First-principles data

Task: estimate the PBE+D3 result for neutral V(F) in rutile magnesium fluoride [P42/mnm] (under -2.4% of biaxial strain in the (001) plane, 24-atom cell) (remark: doubtful: a missing or small moment may come from starting with too little spin, or none).
Answer: net spin magnetization integrated over the cell 0.000 μB and maximum local spin moment 0.000 μB

Task: estimate the PBE result for Zn(Na) in soda niter (sodium nitrate) (1 in 8) (remark: doubtful: the moment doesn't fit the electron count, so bands are partly filled on this k-mesh).
Answer: net spin magnetization integrated over the cell 0.781 μB and maximum local spin moment 0.054 μB

Task: estimate the PBE+U result for Ga(Ti) in TiSi2O6 [C2] (1 in 4).
Answer: net spin magnetization integrated over the cell 0.999 μB and maximum local spin moment 0.128 μB

Q: What does r2SCAN give for Li substituting for Zn in MgCdZnO3 [P3m1] (1 in 4)?
A: The net spin magnetization integrated over the cell is 1 μB and the maximum local spin moment is 0.132 μB.

Task: estimate the PBEsol result for neutral Ti(Ba) (site 2 of 2) in Ba2SrTi3O9 (barium strontium titanium oxide) [Pm] (30-atom cell) (remark: doubtful: the moment doesn't fit the electron count, so bands are partly filled on this k-mesh).
Answer: net spin magnetization integrated over the cell 0.788 μB and maximum local spin moment 0.332 μB

Task: estimate the PBE+D3(BJ) result for Au substituting for Cu in tolbachite (CuCl2) [C2/m] (8.33% Au) (remark: doubtful: the moment doesn't fit the electron count, so bands are partly filled on this k-mesh).
Answer: net spin magnetization integrated over the cell 8.717 μB and maximum local spin moment 0.486 μB

Q: What does PBE give for Ce(Al) (4-fold site) in theta-aluminium oxide [C2/m] (1 in 12)?
A: The net spin magnetization integrated over the cell is 1 μB and the maximum local spin moment is 0.926 μB.

Q: What does PBEsol give for a neutral Si vacancy in SnSiO4 [Cmmm] (24-atom cell)?
A: The net spin magnetization integrated over the cell is 3.969 μB and the maximum local spin moment is 0.488 μB.

Q: What does PBEsol give for neutral V(Cd) in CdMg3O4 (cadmium magnesium oxide) [Pm] (32-atom cell)?
A: The net spin magnetization integrated over the cell is 2 μB and the maximum local spin moment is 0.319 μB.

Q: What does WC give for neutral V(K) in potassium chloroplatinite [P4/mmm] (28-atom cell)?
A: The net spin magnetization integrated over the cell is 0.987 μB and the maximum local spin moment is 0.141 μB.

Task: estimate the PBE result for Bi(S) in lithium sulphide [Immm] (under +3.6% of biaxial strain in the (110) plane, 1 in 8).
Answer: net spin magnetization integrated over the cell 0.906 μB and maximum local spin moment 0.220 μB

Task: estimate the LDA result for V substituting for Sn in kesterite Cu2ZnSnSe4 [I-4] (1 in 4).
Answer: net spin magnetization integrated over the cell 0.929 μB and maximum local spin moment 1.237 μB

Task: estimate the r2SCAN result for Bi(S) in sulphur [P3221] (1 in 27).
Answer: net spin magnetization integrated over the cell 1 μB and maximum local spin moment 0.394 μB

Task: estimate the r2SCAN result for P(O) in K2NiO2 (potassium nickel oxide) [I4/mmm] (under -1% of biaxial strain in the (001) plane, 1 in 10).
Answer: net spin magnetization integrated over the cell 9 μB and maximum local spin moment 1.308 μB

Q: What does PBE give for neutral V(As) in K2GeAs2 [Ibam] (30-atom cell)?
A: The net spin magnetization integrated over the cell is 1 μB and the maximum local spin moment is 0.190 μB.

Task: estimate the PBEsol result for Ga substituting for Si (site 1 of 2) in HfZrSi2O8 [I-4m2] (1 in 6) (remark: doubtful: the moment doesn't fit the electron count, so bands are partly filled on this k-mesh).
Answer: net spin magnetization integrated over the cell 0.778 μB and maximum local spin moment 0.072 μB